Calculated properties

| crystal | symmetry | case | method | remark | result |
|---|---|---|---|---|---|
| NbSi₂ | P6₂22, hexagonal | vacancy-mediated Al diffusion, substitutional on the Si site, paired with V_Si | optB86b-vdW on r2SCAN geometries | not checked against measurements; activation energies built on it missed their lab check | migration energy along [001] 0.74 eV; upper bound on the migration barrier for three-dimensional diffusion 0.87 eV; peak energy of the highest impurity–vacancy exchange step, measured from the most strongly bound impurity–vacancy pair 0.72 eV |
| Hf | P6₃/mmc, hexagonal | vacancy-mediated Ti diffusion, substitutional on the Hf site, paired with V_Hf | PBEsol on r2SCAN geometries | not checked against measurements | Em (3D) 0.99 eV; peak energy of the highest impurity–vacancy exchange step, measured from the most strongly bound impurity–vacancy pair 1.00 eV; Eb(solute–vacancy), with Eb > 0 for attraction 0.01 eV |
| NTa | P6̄m2, hexagonal | Au interstitial migration | optB86b-vdW on r2SCAN geometries | not checked against measurements | activation energy for migration within the (001) plane 2.76 eV; upper bound on the migration barrier for three-dimensional diffusion 4.67 eV; solution energy at the highest saddle point, relative to bulk Au 16.34 eV; relative energy of the true interstitial configuration, referenced to the most stable configuration with the atom on a host site 1.92 eV; interstitial migration energy Em along a path that never takes a substitutional site 1.91 eV |
| diffusion of the pair of substitutional Ru and a vacancy on Al sites in bulk Al3Sc | - | - | RPBE | the same calculation in r2SCAN missed its lab check | migration activation energy 1.83 eV |
| diffusion of the interstitial O along the coincidence interface of Al-terminated θ-CuAl2(001) with TiN(001) | - | 1:4 heterointerface supercell, azimuthal angle 0°, misfit strain of 0.3% and 0.3% accommodated in TiN | PBEsol | the same calculation in r2SCAN missed its lab check; an idealized interface | migration energy along [010] 1.94 eV; migration energy along [1̄00] 1.94 eV; lowest-direction migration energy relative to bulk 0.76 eV; migration barrier in the easiest direction minus the bulk's, plus the segregation energy 0.44 eV |
| CHf | Fm3̄m, cubic | vacancy-mediated Sn diffusion, substitutional on the Hf site, paired with V_Hf | PBEsol on r2SCAN geometries | not checked against measurements; a lower resting form isn't counted; a lower path may be missing; activation energies built on it missed their lab check | Em (3D) 5.69 eV; peak energy of the highest impurity–vacancy exchange step, measured from the most strongly bound impurity–vacancy pair 2.08 eV |
| Si₃Ti₅ | P6₃/mcm, hexagonal | vacancy-mediated vanadium diffusion, substitutional on the Ti site, paired with V_Ti | PBEsol on r2SCAN geometries | not checked against measurements; activation energies built on it missed their lab check | migration energy along [001] 3.08 eV; upper bound on the migration barrier for three-dimensional diffusion 3.69 eV; peak energy of the highest impurity–vacancy exchange step, measured from the most strongly bound impurity–vacancy pair 2.31 eV |
| AlCV₂ | P6₃/mmc, hexagonal | Mn interstitial migration | optB86b-vdW on r2SCAN geometries | not checked against measurements | activation energy for migration within the (001) plane 0.34 eV; upper bound on the migration barrier for three-dimensional diffusion 4.13 eV; solution energy at the highest saddle point, relative to bulk Mn 3.56 eV |
| zircon (O₄SiZr) | - | V_O-mediated Cl_O diffusion, path: the lowest for long-range travel, charge +1 | DD-r2SCAN | not checked against measurements | migration barrier Em 4.43 eV; migration volume (positive if pressure raises the barrier) -0.4 Å³; rate of change of the diffusion barrier with equibiaxial tensile strain in the (001) plane -27 meV/%; lowest (signed) strain coefficient of the migration energy among orientations, under uniaxial tension along [100] -145 meV/%; max. dE_m/dε over orientations (uniaxial stress ∥ [100], tensile ε > 0) 119 meV/% |
| Al₃Ni₂ | P3̄m1, trigonal | vacancy-mediated Mn diffusion, substitutional on the Ni site, paired with V_Ni | optB86b-vdW on r2SCAN geometries | not checked against measurements; the whole cell distorts, so it may depend on the cell's size; activation energies built on it missed their lab check | activation energy for migration within the (001) plane 2.36 eV; upper bound on the migration barrier for three-dimensional diffusion 2.57 eV; peak energy of the highest impurity–vacancy exchange step, measured from the most strongly bound impurity–vacancy pair 1.80 eV |
| Mo₃Si | Pm3̄n, cubic | Cu interstitial migration | optB86b-vdW on r2SCAN geometries | not checked against measurements | Em (3D) 0.25 eV; solution energy at the highest saddle point, relative to bulk Cu 6.05 eV |
| SiTi | Pnma, orthorhombic | vanadium interstitial migration, setting with b shortest and a longest | r2SCAN | not checked against measurements | migration energy along [010] 0.48 eV; Em (3D) 0.69 eV; solution energy at the highest saddle point, relative to bulk V 5.03 eV |
| NV | P6̄m2, hexagonal | vacancy-mediated Ni diffusion, on the V sublattice, in a pair with one V vacancy | optB86b-vdW on r2SCAN geometries | not checked against measurements; activation energies built on it missed their lab check | activation energy for migration within the (001) plane 2.23 eV; upper bound on the migration barrier for three-dimensional diffusion 2.87 eV; peak energy of the highest impurity–vacancy exchange step, measured from the most strongly bound impurity–vacancy pair 1.85 eV |
| MoSi2 | I4/mmm | In migration by the interstitial mechanism | r2SCAN | not checked against measurements; a lower, disordered structure isn't counted | activation energy for migration within the (001) plane 2.04 eV; upper bound on the migration barrier for three-dimensional diffusion 3.64 eV |
| ZrN | Fm-3m | Sc migration by the vacancy mechanism, on Zr's site, paired with a vacancy of Zr | r2SCAN | not checked against measurements; activation energies built on it missed their lab check | Em (3D) 4.43 eV; peak energy of the highest impurity–vacancy exchange step, measured from the most strongly bound impurity–vacancy pair 3.80 eV |
| Ni₂Si | Pnma, orthorhombic | vacancy-mediated Zr diffusion, Ni-substitutional, in a pair with V_Ni, axes chosen so that c > a > b | PBEsol on r2SCAN geometries | not checked against measurements; an upper bound; activation energies built on it missed their lab check | migration energy along [100] 1.85 eV; upper estimate of the hopping barrier for two-dimensional migration within the (001) plane 1.99 eV; upper bound on the migration barrier for three-dimensional diffusion 2.18 eV; peak energy of the highest impurity–vacancy exchange step, measured from the most strongly bound impurity–vacancy pair 1.66 eV |